DFT results

| formula | symmetry | theory | result | observed |
|---|---|---|---|---|
| Sr2MnGaO5 | Cmc21 | DFT (r2SCAN) | volumetric mass density 5.45 g/cm³; decomposition energy ΔEd (compound minus competing phases) 49 meV/atom; E_coh per atom 5.22 eV/atom | - |
| TaNb2Sn | No. 40 | DFT (PBE) | volumetric mass density 10.71 g/cm³; decomposition energy ΔEd (compound minus competing phases) -1 meV/atom; E_coh per atom 6.45 eV/atom; Fermi-level density of states 1.46 per eV per atom | - |
| Ca2LaCu | Pnma | DFT (PBE) | volumetric mass density 3.64 g/cm³; decomposition energy ΔEd (compound minus competing phases) 52 meV/atom; E_coh per atom 2.93 eV/atom; Fermi-level density of states 1.18 per eV per atom | - |
| YIrSi | No. 62 | DFT (r2SCAN) | volumetric mass density 9.56 g/cm³; decomposition energy ΔEd (compound minus competing phases) -27 meV/atom; E_coh per atom 6.45 eV/atom; Fermi-level density of states 0.33 per eV per atom | - |
| YPtAs-type BaPtAs | - | r2SCAN+rVV10 | volumetric mass density 8.80 g/cm³; decomposition energy ΔEd (compound minus competing phases) 26 meV/atom; E_coh per atom 4.93 eV/atom; Fermi-level density of states 0.56 per eV per atom | - |
| copper germanium telluride | No. 44 | r2SCAN+rVV10 | volumetric mass density 6.11 g/cm³; decomposition energy ΔEd (compound minus competing phases) 13 meV/atom; E_coh per atom 3.40 eV/atom; Fermi-level density of states 0.15 per eV per atom | Cu2GeTe3 (phase not stated): density = 6.13 g/cm³ (300 K) |
| GeP | I4mm | r2SCAN+D4 | volumetric mass density 4.86 g/cm³; decomposition energy ΔEd (compound minus competing phases) 111 meV/atom; Fermi-level density of states 0.25 per eV per atom | GeP (tetragonal high-pressure phase (distorted NaCl), quenched, I4mm): density = 4.9 g/cm³ (X-ray density) |
| NiPtTaTe2 | No. 62 | r2SCAN+rVV10 | volumetric mass density 10.93 g/cm³; decomposition energy ΔEd (compound minus competing phases) 75 meV/atom; E_coh per atom 5.31 eV/atom; Fermi-level density of states 0.54 per eV per atom | - |
| GdTi2Os4B | No. 10 | DFT (r2SCAN) | volumetric mass density 14.39 g/cm³; decomposition energy ΔEd (compound minus competing phases) 156 meV/atom; E_coh per atom 6.96 eV/atom; Fermi-level density of states 0.52 per eV per atom | - |
| AuNbSe2 | No. 194 | DFT (r2SCAN) | volumetric mass density 8.68 g/cm³; E_coh per atom 4.42 eV/atom; Fermi-level density of states 0.10 per eV per atom | - |
| CsCr5Te8 | No. 12 | DFT (PBE) | volumetric mass density 6.02 g/cm³; decomposition energy ΔEd (compound minus competing phases) -31 meV/atom; E_coh per atom 3.23 eV/atom; Fermi-level density of states 0.05 per eV per atom | - |
| LiTl2VCl6 | P-3m1 | r2SCAN+U+rVV10 | volumetric mass density 4.71 g/cm³; decomposition energy ΔEd (compound minus competing phases) -6 meV/atom | - |
| beryllium dichloride | No. 199 | DFT (r2SCAN) | volumetric mass density 0.56 g/cm³; decomposition energy ΔEd (compound minus competing phases) 23 meV/atom; E_coh per atom 3.76 eV/atom | BeCl2 (phase not stated): density = 1.89 g/cm³, cohesive energy = 1058.1 kJ/mol (298.15 K, enthalpy of atomisation at 298 K) |
| carbon tet | No. 121 | PBE+D3 | volumetric mass density 1.95 g/cm³ | - |
| CuAlI4 | I-4 | r2SCAN+rVV10 | volumetric mass density 4.68 g/cm³; decomposition energy ΔEd (compound minus competing phases) -24 meV/atom; E_coh per atom 2.86 eV/atom | - |
| marcasite lithium superoxide | No. 58 | r2SCAN+rVV10 | volumetric mass density 2.46 g/cm³; decomposition energy ΔEd (compound minus competing phases) 30 meV/atom; E_coh per atom 3.48 eV/atom | - |
| CsCaSb | No. 129 | r2SCAN+rVV10 | volumetric mass density 3.83 g/cm³; decomposition energy ΔEd (compound minus competing phases) -97 meV/atom; E_coh per atom 2.96 eV/atom | - |
| Ba3La2Sb2Se3 | No. 160 | r2SCAN+rVV10 | volumetric mass density 5.44 g/cm³; E_coh per atom 4.88 eV/atom | - |
| CsRbTe | No. 189 | r2SCAN+rVV10 | volumetric mass density 4.01 g/cm³; decomposition energy ΔEd (compound minus competing phases) 5 meV/atom; E_coh per atom 2.61 eV/atom | - |
| Sc2Co3Sb2 | No. 160 | DFT (PBE) | volumetric mass density 7.36 g/cm³; decomposition energy ΔEd (compound minus competing phases) 9 meV/atom; E_coh per atom 4.63 eV/atom; Fermi-level density of states 0.55 per eV per atom | - |
| CsGa3As2Se2 | I-4m2 | r2SCAN+rVV10 | volumetric mass density 5.21 g/cm³; E_coh per atom 3.44 eV/atom | - |
| K3FeO4 | P212121 | r2SCAN+U | volumetric mass density 2.92 g/cm³; decomposition energy ΔEd (compound minus competing phases) 2 meV/atom | - |
| LaI2 | R-3m | r2SCAN+rVV10 | volumetric mass density 5.42 g/cm³; decomposition energy ΔEd (compound minus competing phases) 73 meV/atom; E_coh per atom 3.96 eV/atom; Fermi-level density of states 0.69 per eV per atom | - |
| NaHg2O2I | No. 180 | r2SCAN+rVV10 | volumetric mass density 7.62 g/cm³; decomposition energy ΔEd (compound minus competing phases) -36 meV/atom; E_coh per atom 2.47 eV/atom | - |